First-principles data

crystal; symmetry; functional; remark; formation energy [eV atom⁻¹]
Hf2TaW3Sn2; Cm; PET-OMat-S (machine-learned potential); -; -0.03
PdCu8; I4/mmm; HSE; doubtful: it includes the strain energy of another functional's geometry; -0.06
Sn2AgAu3In2Bi2; P3m1; HSE; doubtful: it includes the strain energy of another functional's geometry; 0.01
Zr3RhNi2Ga3; P-62m; vdW-DF2; doubtful: it includes the strain energy of another functional's geometry; -0.53